{"formula": "an O vacancy with added 2 H near the interface of amorphous HfO2 on amorphous InGa3Zn2O8", "case": "2.5 Å into the amorphous InGa3Zn2O8 from interface 1", "xc": "HSE", "remark": "one site in one model; shallow levels aren't counted; the passivant doesn't stay bonded at the defect; includes a wider rearrangement of the stack", "stable charge with the Fermi level at the VBM of amorphous InGa3Zn2O8 [e]": 4, "stable charge with the Fermi level at the CBM of amorphous InGa3Zn2O8 [e]": 2}